According to r2SCAN+U, rhombohedral Li7TaMo4Tc3O24 (R3) has a net magnetic moment μ of 0.00 Bohr magnetons per atom.
According to r²SCAN, the (221) surface plane of cubic Hf9Zn7 (Pm-3m) has a specific surface energy of 1.98 J/m².
At the r2SCAN+rVV10 level, the (101) surface plane of tetragonal LiCa2BiO (P4/mmm) (remark: may be polar) shows a specific surface energy of 1.44 J/m².
According to r2SCAN+rVV10, monoclinic MgZr2SnO6 (P2_1/c) has a volume of 12.7 Å3/atom.